{"compound": "BaSrAg₂Sb₂", "space_group": "P3̄m1", "system": "As atom occupying a Sb lattice site, 1 in 8", "method": "PET-MAD-S 1.6 (machine-learned potential)", "ΔE_sub [eV]": 0.03}
{"compound": "Ti2Ga3", "space_group": "P4/m", "system": "(100) surface, 21.7 Å film", "method": "vdW-DF3-opt1", "WF [eV]": 4.21}